Crystal, Space group, Theory, Electron effective mass [electron masses]
tetragonal BAl2As2Sb, #119, r2SCAN, 0.22